Relaxed structures from a DFT study of N on O's site in MgZnO2 (Pmc21)

They can include metastable forms and reference structures, such as a clean host or a free molecule. Learned potentials proposed many of the starting structures, and made any amorphous part.

A periodic cell (Mg40NO79Zn40, charge +2, atomic moments summing to 0.8 μB), relaxed in r2SCAN with forces of up to 0.10 eV/Å left:
160
Lattice="13.0582 0 0 6.5291 5.614 -10.3053 6.5291 11.228 5.1527" pbc="T T T"
O 6.533 5.551 -8.639
Zn 8.245 7.584 -7.777
Zn 17.889 7.581 -7.779
Mg 9.808 10.306 -7.752
Mg 13.058 10.283 -7.804
Mg 16.305 10.304 -7.755
Mg 9.78 4.656 -7.706
Mg 13.059 4.67 -7.707
Mg 16.338 4.658 -7.705
Zn 11.438 7.502 -7.744
Zn 14.686 7.5 -7.742
Mg 19.585 10.308 -7.737
N 6.535 6.435 -7.532
O 16.345 6.548 -7.15
O 11.432 9.386 -7.177
O 14.681 9.384 -7.175
O 9.78 6.546 -7.15
O 13.061 6.55 -7.138
O 17.945 9.411 -7.15
O 21.225 9.413 -7.149
O 13.061 12.144 -7.145
O 16.294 12.173 -7.133
O 19.583 12.17 -7.118
O 22.877 12.176 -7.135
Mg 6.53 4.472 -6.951
Zn 15.035 14.785 -5.267
Zn 24.142 14.784 -5.265
Zn 11.453 3.745 -5.154
Zn 14.662 3.741 -5.152
Mg 9.814 6.585 -5.179
Mg 13.058 6.587 -5.169
Mg 16.301 6.583 -5.179
Zn 8.158 9.373 -5.16
Zn 11.444 9.369 -5.188
Zn 14.67 9.363 -5.186
Zn 17.95 9.373 -5.162
Mg 9.777 12.134 -5.161
Mg 16.339 12.134 -5.159
Mg 13.06 12.17 -5.18
Zn 8.329 3.633 -5.051
Mg 19.587 12.198 -5.15
Zn 18 14.973 -5.138
Zn 21.174 14.968 -5.131
Zn 4.728 3.633 -5.048
O 6.528 4.599 -4.739
Mg 6.528 6.556 -4.661
O 13.059 4.721 -4.567
O 8.189 7.489 -4.597
O 11.431 7.493 -4.589
O 14.684 7.49 -4.585
O 17.925 7.489 -4.596
O 9.8 10.289 -4.559
O 13.058 10.321 -4.557
O 16.311 10.289 -4.557
O 19.583 10.317 -4.568
O 11.427 13.067 -4.555
O 14.692 13.069 -4.553
O 17.939 13.093 -4.564
O 21.237 13.09 -4.562
O 9.833 4.729 -4.535
O 16.281 4.728 -4.534
O 16.328 15.948 -4.531
O 19.588 15.94 -4.525
O 22.847 15.947 -4.529
Mg 6.527 4.522 -2.659
Zn 8.177 1.809 -2.551
Zn 11.44 1.866 -2.555
Zn 14.676 1.866 -2.55
Mg 9.813 4.664 -2.569
Mg 13.056 4.677 -2.6
Mg 16.296 4.665 -2.568
Zn 8.244 7.512 -2.584
Zn 11.44 7.49 -2.604
Zn 14.672 7.49 -2.597
Zn 17.868 7.511 -2.585
Mg 9.797 10.255 -2.589
Mg 13.059 10.254 -2.588
Mg 16.321 10.255 -2.588
Mg 19.585 10.286 -2.601
Zn 17.959 13.106 -2.565
Zn 21.23 13.103 -2.563
Zn 4.883 1.812 -2.549
Zn 11.411 13.037 -2.547
Zn 14.713 13.032 -2.544
O 6.528 6.474 -2.265
O 4.875 3.725 -2.04
O 8.177 3.723 -2.04
O 11.44 3.756 -2.009
O 14.671 3.757 -2.005
O 9.811 6.534 -1.981
O 13.055 6.539 -1.981
O 16.302 6.533 -1.977
O 8.149 9.365 -2.016
O 11.425 9.361 -1.996
O 14.693 9.362 -1.994
O 17.967 9.363 -2.012
O 9.774 12.112 -1.971
O 13.06 12.124 -1.966
O 16.352 12.112 -1.972
O 19.591 12.148 -1.983
O 17.955 14.99 -1.989
O 21.222 14.988 -1.988
O 11.334 14.877 -1.888
O 14.783 14.875 -1.89
Mg 6.528 6.554 -0.182
Mg 3.275 0.98 -0.013
Mg 6.53 0.964 0.008
Mg 9.784 0.98 -0.012
Zn 4.886 3.753 -0.03
Zn 8.163 3.75 -0.029
Zn 11.407 3.839 -0.033
Zn 14.702 3.84 -0.027
Mg 9.794 6.599 -0.015
Mg 13.055 6.6 -0.01
Mg 16.32 6.599 -0.011
Zn 8.143 9.374 -0.033
Zn 11.431 9.355 -0.011
Zn 14.695 9.355 -0.01
Zn 17.977 9.37 -0.028
Mg 9.766 12.146 0
Mg 13.06 12.141 0.012
Mg 16.356 12.146 -0.001
Mg 19.589 12.196 -0.015
Mg 13.06 1.194 0.073
O 6.526 4.722 0.515
O 8.12 7.473 0.506
O 17.995 7.471 0.511
O 4.902 1.878 0.573
O 8.158 1.877 0.574
O 1.703 1.97 0.552
O 11.357 1.968 0.55
O 3.289 4.736 0.585
O 9.764 4.736 0.582
O 13.054 4.73 0.6
O 11.419 7.481 0.594
O 14.693 7.481 0.594
O 9.777 10.278 0.589
O 13.062 10.279 0.615
O 16.344 10.279 0.592
O 19.589 10.327 0.614
O 11.412 13.007 0.618
O 14.709 13.007 0.616
O 17.963 13.091 0.605
O 21.216 13.089 0.608
Zn 4.928 7.454 2.495
Zn 8.134 7.456 2.49
Mg 9.798 10.269 2.542
Mg 16.318 10.267 2.546
Zn 11.418 7.489 2.578
Zn 14.689 7.49 2.578
Mg 13.059 10.253 2.583
Mg 19.587 10.294 2.574
O 8.148 9.355 3.17
O 11.41 9.371 3.186
O 14.705 9.37 3.189
O 17.97 9.354 3.171
O 9.769 12.117 3.18
O 13.058 12.125 3.193
O 16.347 12.117 3.18
O 19.587 12.119 3.291

A periodic cell (Mg40NO79Zn40, charge +5), relaxed in r2SCAN with forces of up to 0.18 eV/Å left:
160
Lattice="13.0582 0 0 6.5291 5.614 -10.3053 6.5291 11.228 5.1527" pbc="T T T"
Zn 17.61 7.704 -7.856
Mg 13.045 10.28 -7.917
Mg 9.745 4.634 -7.811
Mg 16.233 4.755 -7.79
Zn 11.464 7.469 -7.753
Zn 8.515 7.686 -7.849
Mg 13.035 4.65 -7.719
Zn 14.63 7.506 -7.721
Mg 19.583 10.3 -7.702
Mg 9.807 10.353 -7.716
Mg 16.308 10.362 -7.685
O 11.436 9.373 -7.24
O 14.66 9.4 -7.222
O 13.059 12.13 -7.247
O 9.801 6.493 -7.146
O 13.055 6.523 -7.127
O 16.313 6.549 -7.083
O 17.941 9.4 -7.107
O 21.235 9.395 -7.125
O 16.295 12.22 -7.119
O 19.59 12.155 -7.101
O 22.898 12.209 -7.124
O 5.184 4.106 -7.041
N 5.93 5.05 -6.583
Zn 14.804 15.06 -5.391
Zn 8.523 3.522 -5.348
O 6.087 4.958 -5.322
Mg 13.083 12.178 -5.288
Zn 24.43 15.088 -5.327
Zn 11.452 3.752 -5.168
Zn 14.602 3.756 -5.154
Mg 9.799 6.589 -5.175
Mg 13.035 6.603 -5.154
Zn 11.437 9.387 -5.217
Zn 14.659 9.401 -5.208
Mg 16.292 12.269 -5.161
Mg 22.901 12.274 -5.167
Zn 18 14.981 -5.18
Zn 21.199 14.987 -5.174
Mg 16.274 6.643 -5.115
Zn 8.185 9.42 -5.123
Zn 17.937 9.431 -5.112
Mg 19.597 12.211 -5.138
O 13.089 15.861 -4.698
Zn 4.585 3.577 -4.589
O 9.757 4.713 -4.572
O 11.406 7.52 -4.596
O 14.646 7.538 -4.576
O 9.841 10.392 -4.575
O 13.041 10.367 -4.588
O 16.271 10.381 -4.586
O 17.946 13.112 -4.562
O 21.258 13.117 -4.566
O 16.341 15.924 -4.606
O 22.869 15.934 -4.556
O 13.026 4.736 -4.546
O 16.23 4.771 -4.501
O 8.21 7.522 -4.545
O 17.878 7.549 -4.506
O 19.595 10.328 -4.549
O 14.585 13.216 -4.5
O 19.602 15.927 -4.525
O 11.585 13.251 -4.421
Mg 6.514 6.729 -4.304
Mg 13.187 14.506 -3.361
Zn 8.194 1.829 -2.596
Zn 11.452 1.872 -2.587
Zn 14.66 1.87 -2.588
Mg 9.8 4.639 -2.597
Mg 13.02 4.671 -2.575
Zn 11.452 7.506 -2.605
Zn 14.622 7.504 -2.585
Mg 9.76 10.215 -2.606
Mg 13.099 10.229 -2.626
Mg 16.351 10.235 -2.614
Mg 19.592 10.305 -2.575
Zn 11.36 12.569 -2.62
Zn 18.013 13.127 -2.592
Zn 21.192 13.132 -2.604
Zn 4.906 1.731 -2.52
Mg 16.206 4.7 -2.502
Zn 8.338 7.529 -2.508
Zn 17.772 7.547 -2.487
Zn 14.919 12.876 -2.542
O 6.523 6.486 -2.258
O 4.828 3.708 -2.171
O 14.664 14.831 -2.073
O 8.21 3.694 -1.989
O 11.411 3.74 -1.986
O 14.629 3.736 -1.97
O 9.855 6.494 -1.974
O 13.039 6.534 -1.964
O 8.14 9.362 -2.001
O 11.436 9.403 -2.032
O 14.715 9.377 -2.005
O 17.98 9.38 -2.001
O 13.113 12.187 -2.017
O 19.614 12.172 -1.983
O 17.908 14.999 -1.991
O 21.249 15.003 -1.978
Mg 6.525 4.56 -1.857
O 16.241 6.539 -1.934
O 9.716 12.097 -1.95
O 16.47 12.061 -1.92
Mg 3.263 0.929 -0.063
Mg 9.804 0.942 -0.075
Mg 6.528 6.674 -0.135
Mg 6.554 0.931 -0.008
Mg 13.068 0.918 0.004
Zn 4.749 3.682 0.011
Zn 8.314 3.672 0.032
Zn 11.454 3.761 -0.023
Zn 14.624 3.751 -0.005
Mg 9.839 6.553 -0.003
Mg 13.05 6.569 0.015
Mg 16.277 6.584 0.026
Zn 11.455 9.334 -0.038
Zn 14.692 9.323 -0.015
Zn 8.17 9.377 -0.002
Zn 17.962 9.389 -0.017
Mg 9.753 12.128 0.021
Mg 13.101 12.139 -0.019
Mg 16.405 12.104 0.046
Mg 19.604 12.211 -0.02
O 6.502 4.694 0.253
O 4.894 1.839 0.541
O 8.17 7.457 0.469
O 17.955 7.472 0.481
O 1.636 1.843 0.598
O 8.192 1.827 0.6
O 11.435 1.838 0.6
O 3.223 4.695 0.596
O 9.829 4.693 0.647
O 13.043 4.695 0.638
O 11.432 7.48 0.598
O 14.667 7.47 0.617
O 9.819 10.277 0.553
O 13.073 10.299 0.571
O 16.32 10.258 0.589
O 19.595 10.334 0.553
O 11.448 12.999 0.564
O 14.729 13.045 0.554
O 17.975 13.117 0.583
O 21.24 13.123 0.58
Zn 4.91 7.495 2.462
Zn 8.162 7.478 2.453
Mg 9.832 10.245 2.502
Mg 13.078 10.249 2.541
Mg 16.308 10.245 2.531
Mg 19.589 10.299 2.515
Zn 11.447 7.502 2.581
Zn 14.676 7.497 2.594
O 8.171 9.358 3.008
O 17.963 9.357 3.066
O 9.764 12.115 3.132
O 16.35 12.116 3.129
O 11.447 9.383 3.154
O 14.697 9.373 3.17
O 13.096 12.129 3.169
O 19.587 12.14 3.189

A periodic cell (Mg40NO79Zn40, charge +4, atomic moments summing to 0.8 μB), relaxed in r2SCAN with forces of up to 0.14 eV/Å left:
160
Lattice="13.0582 0 0 6.5291 5.614 -10.3053 6.5291 11.228 5.1527" pbc="T T T"
Mg 13.048 10.283 -7.916
Mg 9.86 4.634 -7.786
Zn 8.521 7.673 -7.847
Zn 17.62 7.691 -7.843
Mg 13.091 4.641 -7.726
Mg 16.295 4.753 -7.731
Zn 11.478 7.469 -7.738
Zn 14.625 7.506 -7.722
Mg 9.802 10.337 -7.723
Mg 16.314 10.346 -7.704
Mg 19.587 10.301 -7.717
O 13.056 12.134 -7.266
O 11.437 9.373 -7.241
O 14.662 9.403 -7.228
O 16.317 12.206 -7.162
O 22.873 12.195 -7.169
O 9.813 6.496 -7.132
O 13.059 6.512 -7.121
O 16.286 6.578 -7.086
O 17.952 9.397 -7.119
O 21.229 9.382 -7.133
O 19.595 12.155 -7.113
O 5.066 4.198 -6.867
N 5.909 5.197 -6.363
Zn 8.382 3.62 -5.255
Mg 13.082 12.186 -5.292
Zn 14.772 14.969 -5.307
Zn 24.457 14.991 -5.279
Zn 11.447 3.751 -5.165
Zn 14.635 3.756 -5.151
Mg 9.795 6.585 -5.158
Zn 11.446 9.386 -5.213
Zn 14.661 9.395 -5.207
Mg 16.333 12.224 -5.198
Mg 22.857 12.222 -5.21
Zn 18.001 14.978 -5.177
Zn 21.239 14.988 -5.163
O 6.318 4.802 -5.116
Mg 13.042 6.589 -5.148
Mg 16.29 6.627 -5.115
Zn 8.17 9.389 -5.126
Zn 17.953 9.404 -5.119
Mg 19.6 12.209 -5.148
Zn 4.631 3.588 -4.719
O 13.077 15.906 -4.672
O 9.777 4.716 -4.561
O 11.412 7.514 -4.597
O 14.655 7.528 -4.58
O 16.295 10.348 -4.604
O 19.598 10.326 -4.559
O 9.819 10.352 -4.595
O 13.046 10.359 -4.586
O 11.472 13.132 -4.579
O 14.667 13.121 -4.614
O 17.958 13.105 -4.574
O 21.249 13.11 -4.575
O 16.332 15.908 -4.586
O 13.041 4.721 -4.547
O 16.25 4.759 -4.489
O 8.19 7.501 -4.54
O 17.889 7.535 -4.493
O 19.617 15.921 -4.534
O 22.906 15.918 -4.516
Mg 6.504 6.656 -4.296
Mg 13.212 15.307 -2.913
Zn 11.431 12.679 -2.723
Zn 14.811 12.96 -2.661
Zn 8.187 1.83 -2.583
Zn 11.434 1.862 -2.607
Zn 14.676 1.861 -2.609
Mg 9.804 4.643 -2.59
Mg 13.031 4.66 -2.582
Zn 11.448 7.503 -2.603
Zn 14.635 7.5 -2.59
Mg 13.092 10.239 -2.621
Mg 9.785 10.253 -2.62
Mg 16.33 10.273 -2.627
Mg 19.592 10.306 -2.585
Zn 17.99 13.106 -2.596
Zn 21.216 13.13 -2.605
Zn 4.897 1.756 -2.526
Mg 16.229 4.683 -2.507
Zn 8.325 7.542 -2.513
Zn 17.773 7.565 -2.482
O 6.52 6.505 -2.223
O 4.824 3.702 -2.086
O 8.204 3.707 -1.988
O 11.418 3.732 -1.993
O 14.638 3.724 -1.973
O 9.844 6.501 -1.97
O 13.042 6.527 -1.978
O 8.159 9.388 -2.012
O 11.434 9.393 -2.029
O 14.713 9.374 -2.012
O 17.964 9.409 -2.002
O 9.792 12.143 -1.986
O 16.385 12.114 -1.976
O 13.104 12.162 -2
O 19.62 12.172 -1.991
O 14.808 14.867 -2.035
O 17.989 14.98 -1.988
O 21.284 14.998 -1.975
Mg 6.524 4.572 -1.868
O 16.251 6.531 -1.93
Mg 3.258 0.91 -0.052
Mg 6.524 6.683 -0.114
Mg 6.547 0.929 -0.002
Mg 9.809 0.922 -0.044
Mg 13.061 0.951 -0.047
Zn 4.758 3.672 0.011
Zn 8.298 3.675 0.03
Zn 11.456 3.766 -0.033
Zn 14.632 3.751 -0.009
Mg 9.835 6.562 0.001
Mg 13.055 6.578 -0.004
Mg 16.278 6.585 0.032
Zn 11.45 9.347 -0.033
Zn 8.169 9.384 -0.018
Zn 14.696 9.354 -0.024
Zn 17.948 9.415 -0.014
Mg 9.77 12.133 -0.011
Mg 13.087 12.15 -0.019
Mg 16.351 12.159 -0.011
Mg 19.594 12.211 -0.027
O 6.507 4.705 0.273
O 8.17 7.47 0.48
O 17.947 7.494 0.486
O 1.629 1.837 0.599
O 4.885 1.827 0.566
O 8.188 1.827 0.597
O 11.441 1.845 0.605
O 3.224 4.689 0.6
O 9.828 4.692 0.63
O 13.048 4.702 0.623
O 11.437 7.484 0.583
O 14.667 7.49 0.598
O 9.81 10.285 0.562
O 13.07 10.305 0.581
O 16.312 10.309 0.585
O 19.595 10.334 0.554
O 11.435 12.994 0.592
O 14.695 13.081 0.573
O 17.955 13.106 0.568
O 21.241 13.108 0.563
Zn 4.904 7.504 2.477
Zn 8.166 7.492 2.472
Mg 9.816 10.247 2.521
Mg 16.32 10.264 2.535
Mg 19.593 10.289 2.518
Zn 11.455 7.509 2.566
Zn 14.67 7.51 2.576
Mg 13.08 10.26 2.552
O 8.162 9.363 3.06
O 17.966 9.367 3.088
O 9.764 12.115 3.149
O 11.445 9.386 3.153
O 14.709 9.383 3.173
O 13.084 12.135 3.181
O 16.344 12.125 3.16
O 19.586 12.143 3.157

A periodic cell (Mg16NO31Zn16, charge +4, net moment 1 μB), relaxed in HSE06 with forces of up to 0.26 eV/Å left:
64
Lattice="-6.5291 5.614 5.1527 -6.5291 5.614 -5.1527 -6.5291 -5.614 5.1527" pbc="T T T"
Mg -6.33 4.27 -3.11
O -4.83 3.723 -2.102
O -9.833 6.605 -1.96
O -7.95 4.207 -1.847
N -7.156 5.221 -1.35
Zn -4.725 3.683 -0.165
O -6.758 4.88 -0.113
Zn -11.181 9.272 -0.114
Mg -9.796 0.928 0.002
Mg -6.504 0.952 0.009
Mg -3.264 0.968 0.046
Zn -11.475 3.82 0.019
Mg -13.038 6.588 -0.004
Mg -9.79 6.609 0.008
O -13.057 10.341 0.191
Zn -8.371 3.632 0.319
O -8.159 1.815 0.597
O -11.432 1.883 0.581
O -4.903 1.92 0.56
O -13.069 4.742 0.648
O -9.838 4.751 0.647
O -11.437 7.51 0.606
Zn -4.96 1.887 2.53
Zn -14.984 2.077 2.495
Zn -11.092 2.066 2.457
Zn -14.649 7.161 2.506
Mg -9.73 -0.936 2.553
Mg -6.498 -0.944 2.591
Mg -3.298 -0.833 2.587
Zn -8.111 1.798 2.597
Mg -13.032 4.646 2.602
Mg -9.817 4.736 2.618
Zn -11.369 7.414 2.572
O -8.211 3.72 3.071
O -4.858 3.751 3.102
O -8.127 -1.81 3.217
O -4.84 -1.807 3.213
O -9.788 0.917 3.182
O -6.51 0.92 3.196
O -14.698 3.812 3.171
O -11.413 3.76 3.198
O -13.017 6.537 3.195
O -16.296 6.554 3.202
Mg -6.532 4.629 3.26
O -9.777 6.545 3.257
Mg -6.535 -4.507 5.031
Mg -9.806 0.979 5.14
Zn -8.335 3.711 5.075
Zn -8.145 -1.794 5.175
Zn -14.637 3.779 5.164
Zn -11.44 3.763 5.186
O -9.824 -0.881 5.734
O -8.14 -3.721 5.766
O -14.745 1.929 5.802
O -11.381 1.899 5.784
O -8.147 1.914 5.779
O -16.288 4.712 5.755
O -13.033 4.714 5.779
O -9.794 4.718 5.801
Mg -13.07 1.055 5.969
Mg -9.816 -0.912 7.691
Zn -14.823 1.987 7.788
Zn -11.287 1.986 7.767
O -13.044 0.948 8.084

A periodic cell (Mg16NO31Zn16, charge +3, net moment 2 μB), relaxed in HSE06 with forces of up to 0.17 eV/Å left:
64
Lattice="-6.5291 5.614 5.1527 -6.5291 5.614 -5.1527 -6.5291 -5.614 5.1527" pbc="T T T"
O -6.53 5.489 -3.635
O -9.763 6.52 -1.984
O -8.243 3.669 -1.901
O -4.814 3.669 -1.901
Mg -6.529 4.418 -1.69
Zn -11.086 9.151 -0.127
Mg -9.773 0.926 -0.031
Mg -6.529 0.935 -0.008
Mg -3.285 0.926 -0.031
Zn -11.435 3.827 -0.044
Mg -13.058 6.549 0.012
Mg -9.763 6.521 -0.012
Zn -8.342 3.625 0.087
Zn -4.716 3.625 0.088
O -6.529 4.649 0.393
O -11.398 1.905 0.457
O -8.163 1.798 0.632
O -4.895 1.798 0.632
O -13.058 4.693 0.612
O -9.82 4.701 0.644
O -11.415 7.446 0.579
N -13.058 0.726 2.428
Zn -14.904 1.99 2.404
Zn -11.212 1.989 2.405
Mg -6.53 4.523 2.49
Mg -9.813 -0.963 2.562
Mg -6.529 -0.954 2.55
Mg -3.245 -0.963 2.562
Zn -8.139 1.783 2.591
Zn -4.919 1.783 2.591
Mg -16.309 4.679 2.586
Mg -13.059 4.652 2.572
Mg -9.808 4.679 2.586
Zn -14.675 7.444 2.569
Zn -11.441 7.444 2.569
O -8.161 -1.837 3.141
O -4.897 -1.837 3.141
O -9.825 0.906 3.169
O -6.529 0.893 3.208
O -14.692 3.729 3.153
O -11.425 3.728 3.153
O -8.16 3.724 3.151
O -4.899 3.725 3.152
O -16.298 6.512 3.179
O -13.058 6.521 3.176
O -9.818 6.512 3.179
Mg -6.529 -4.367 4.88
Zn -8.501 3.538 5.026
Zn -8.152 -1.787 5.109
Mg -9.824 0.907 5.14
Zn -14.641 3.74 5.136
Zn -11.475 3.74 5.136
O -8.19 -3.709 5.61
O -8.172 1.832 5.731
O -14.729 1.881 5.746
O -11.387 1.88 5.746
O -16.317 4.688 5.745
O -13.058 4.689 5.74
O -9.799 4.688 5.744
O -9.768 -0.913 5.797
Mg -13.058 0.981 5.861
Zn -14.844 1.939 7.736
Zn -11.272 1.939 7.736
O -13.058 0.878 8.058

A periodic cell (Mg16NO31Zn16, charge +2, net moment 1 μB), relaxed in HSE06 with forces of up to 0.19 eV/Å left:
64
Lattice="-6.5291 5.614 5.1527 -6.5291 5.614 -5.1527 -6.5291 -5.614 5.1527" pbc="T T T"
O -6.529 5.481 -3.677
Mg -9.761 4.663 -2.585
O -9.737 6.541 -1.992
O -8.246 3.645 -1.91
O -4.812 3.645 -1.91
Mg -6.529 4.465 -1.882
Zn -11.428 3.828 -0.051
Zn -11.11 9.179 -0.104
Mg -9.774 0.94 -0.029
Mg -6.529 0.94 -0.012
Mg -3.284 0.94 -0.03
Mg -9.753 6.534 -0.021
Zn -8.292 3.642 0.068
Zn -4.766 3.642 0.068
O -11.373 1.934 0.437
O -6.529 4.629 0.445
O -8.158 1.803 0.627
O -4.9 1.803 0.627
O -13.058 4.703 0.606
O -9.8 4.707 0.627
O -11.414 7.451 0.572
Zn -14.743 1.93 2.418
Zn -11.374 1.93 2.418
Mg -6.529 -0.945 2.547
Mg -6.529 4.552 2.511
Mg -9.826 -0.951 2.568
N -13.058 0.72 2.563
Zn -8.165 1.793 2.588
Zn -4.893 1.793 2.588
Mg -13.058 4.643 2.57
Mg -16.307 4.655 2.573
Mg -9.81 4.655 2.573
Zn -14.688 7.429 2.569
Zn -11.428 7.429 2.569
O -8.166 -1.824 3.128
O -4.892 -1.824 3.128
O -9.85 0.927 3.16
O -6.529 0.909 3.197
O -14.69 3.723 3.156
O -11.427 3.723 3.156
O -8.156 3.728 3.168
O -4.903 3.728 3.168
O -16.309 6.496 3.172
O -13.058 6.513 3.169
O -9.807 6.496 3.172
Mg -6.529 -4.457 5.036
Zn -8.477 3.565 5.049
Zn -8.159 -1.785 5.102
Mg -9.835 0.92 5.132
Zn -14.645 3.739 5.137
Zn -11.471 3.739 5.137
Mg -6.529 0.942 5.154
O -8.214 -3.68 5.59
Mg -13.058 0.96 5.716
O -8.174 1.837 5.725
O -16.313 4.696 5.748
O -13.058 4.693 5.736
O -9.803 4.696 5.748
O -9.788 -0.907 5.78
O -14.718 1.882 5.763
O -11.398 1.882 5.763
Zn -14.788 1.918 7.775
Zn -11.328 1.917 7.775
O -13.058 0.872 8.15

A periodic cell (Mg16NO31Zn16, charge +1, net moment 2 μB), relaxed in HSE06 with forces of up to 0.12 eV/Å left:
64
Lattice="-6.5291 5.614 5.1527 -6.5291 5.614 -5.1527 -6.5291 -5.614 5.1527" pbc="T T T"
Mg -6.528 4.471 -2.593
Mg -9.781 4.662 -2.577
O -8.184 3.714 -1.977
O -4.874 3.712 -1.977
O -9.744 6.547 -1.977
Mg -9.797 0.945 0.001
Mg -3.264 0.946 0.002
Mg -6.53 0.96 0.009
Zn -8.181 3.725 0.008
Zn -4.879 3.724 0.008
Zn -11.434 3.774 -0.014
Mg -13.059 6.574 0.008
Mg -9.788 6.567 0.004
Zn -11.415 9.354 -0.002
O -11.442 1.87 0.582
O -8.173 1.852 0.601
O -4.888 1.852 0.601
O -13.059 4.701 0.609
O -9.796 4.695 0.605
O -6.53 4.657 0.611
O -11.42 7.474 0.585
O -13.059 10.307 0.612
Zn -14.779 1.991 2.522
Zn -11.335 1.989 2.521
Mg -9.807 -0.953 2.575
Mg -6.53 -0.943 2.573
Zn -8.157 1.861 2.58
Zn -4.902 1.861 2.58
Mg -6.53 4.626 2.593
Mg -13.06 4.689 2.58
Mg -9.773 4.684 2.577
Zn -11.41 7.449 2.573
Zn -14.708 7.45 2.573
N -13.061 0.929 3.064
O -8.164 -1.845 3.158
O -4.895 -1.845 3.158
O -9.844 0.933 3.176
O -6.53 0.923 3.188
O -8.168 3.737 3.168
O -4.893 3.737 3.168
O -14.703 3.798 3.167
O -11.417 3.795 3.167
O -16.345 6.543 3.185
O -9.773 6.541 3.185
O -13.059 6.55 3.187
Mg -6.531 -4.673 5.118
Zn -8.156 -1.84 5.139
Mg -9.801 0.953 5.157
Zn -8.174 3.74 5.151
Zn -14.69 3.769 5.161
Zn -11.429 3.769 5.161
Mg -13.059 0.924 5.369
O -8.148 -3.744 5.734
O -14.687 1.871 5.727
O -11.431 1.872 5.727
O -8.169 1.86 5.738
O -9.794 -0.918 5.757
O -16.327 4.693 5.76
O -13.059 4.7 5.756
O -9.791 4.693 5.76
Mg -9.818 -0.929 7.729
Zn -14.7 1.894 7.737
Zn -11.419 1.894 7.736
O -13.059 0.914 8.287

A periodic cell (Mg16NO31Zn16, net moment 1 μB), relaxed in HSE06:
64
Lattice="-6.5291 5.614 5.1527 -6.5291 5.614 -5.1527 -6.5291 -5.614 5.1527" pbc="T T T"
Mg -9.789 4.668 -2.572
Mg -6.529 4.573 -2.541
O -8.18 3.721 -1.977
O -4.879 3.721 -1.977
O -9.815 6.544 -1.984
Mg -13.059 0.974 0.016
Mg -9.79 0.955 -0.002
Mg -6.53 0.954 -0.006
Mg -3.27 0.955 -0.001
Zn -8.172 3.732 0.007
Zn -4.888 3.732 0.008
Zn -11.423 3.762 -0.005
Mg -13.059 6.578 0.003
Mg -9.793 6.582 -0.015
Zn -11.426 9.366 0.011
O -11.409 1.88 0.565
O -8.158 1.854 0.591
O -4.902 1.854 0.591
O -13.059 4.704 0.599
O -9.786 4.712 0.598
O -6.53 4.67 0.617
O -11.424 7.48 0.591
O -13.059 10.324 0.635
Mg -9.8 -0.946 2.581
Mg -6.53 -0.948 2.57
Zn -14.702 1.895 2.565
Zn -11.415 1.894 2.563
Zn -8.152 1.875 2.579
Zn -4.908 1.875 2.579
Mg -13.059 4.646 2.574
Mg -9.781 4.664 2.572
Mg -6.53 4.655 2.592
Zn -14.701 7.46 2.577
Zn -11.417 7.459 2.577
N -13.059 0.968 3.091
O -8.161 -1.85 3.159
O -4.898 -1.85 3.159
O -9.774 0.93 3.169
O -6.53 0.918 3.184
O -14.712 3.781 3.167
O -11.406 3.78 3.166
O -8.157 3.758 3.176
O -4.903 3.758 3.176
O -16.338 6.53 3.176
O -13.059 6.522 3.173
O -9.78 6.53 3.176
Zn -8.166 -1.852 5.148
Mg -9.796 0.968 5.137
Zn -14.693 3.746 5.149
Zn -11.425 3.746 5.149
Mg -13.06 0.918 5.211
Zn -8.163 3.752 5.164
O -8.179 -3.734 5.719
O -14.681 1.856 5.739
O -11.438 1.856 5.738
O -8.165 1.866 5.743
O -13.059 4.695 5.749
O -9.803 -0.902 5.751
O -16.323 4.698 5.76
O -9.796 4.698 5.76
Mg -9.808 -0.95 7.724
Zn -14.689 1.882 7.736
Zn -11.43 1.882 7.736
O -13.059 0.918 8.335

A periodic cell (Mg16NO31Zn16, charge -1), relaxed in HSE06:
64
Lattice="-6.5291 5.614 5.1527 -6.5291 5.614 -5.1527 -6.5291 -5.614 5.1527" pbc="T T T"
Mg -6.53 4.641 -2.593
Mg -9.779 4.672 -2.57
O -8.169 3.712 -1.991
O -4.89 3.711 -1.991
O -9.831 6.545 -1.983
Mg -6.53 0.949 -0.022
Mg -9.784 0.959 0
Mg -3.276 0.959 0
Zn -11.415 3.759 -0.002
Zn -8.137 3.759 -0.006
Zn -4.923 3.759 -0.006
Mg -9.772 6.585 -0.017
Zn -11.412 9.351 -0.003
Mg -13.059 0.967 0.125
O -11.384 1.896 0.554
O -8.146 1.866 0.574
O -4.914 1.865 0.574
O -13.059 4.702 0.598
O -9.776 4.714 0.585
O -11.42 7.464 0.582
O -13.06 10.262 0.564
O -6.53 4.698 0.658
Mg -9.811 -0.942 2.583
Mg -6.53 -0.945 2.566
Zn -14.634 1.842 2.596
Zn -11.484 1.843 2.596
Zn -8.158 1.879 2.563
Zn -4.902 1.879 2.563
Mg -13.059 4.627 2.574
Mg -9.782 4.662 2.558
Mg -6.53 4.686 2.627
Zn -14.7 7.459 2.569
Zn -11.418 7.459 2.569
N -13.059 0.909 3.13
O -8.164 -1.837 3.161
O -4.897 -1.837 3.161
O -9.758 0.931 3.17
O -6.53 0.926 3.173
O -14.72 3.787 3.166
O -11.399 3.787 3.166
O -8.162 3.756 3.163
O -4.898 3.756 3.164
O -16.328 6.523 3.18
O -13.059 6.514 3.159
O -9.79 6.524 3.18
Mg -13.059 0.959 5.121
Mg -9.817 0.971 5.136
Mg -6.53 0.957 5.146
Zn -14.692 3.731 5.143
Zn -11.427 3.731 5.143
Zn -8.177 3.737 5.149
Zn -8.174 -1.855 5.15
O -8.205 -3.718 5.707
O -9.814 -0.9 5.738
O -8.169 1.85 5.734
O -13.059 4.699 5.746
O -14.692 1.873 5.792
O -11.426 1.873 5.792
O -16.323 4.699 5.76
O -9.795 4.699 5.76
Mg -9.807 -0.952 7.711
Zn -14.678 1.877 7.774
Zn -11.44 1.877 7.773
O -13.059 0.933 8.411
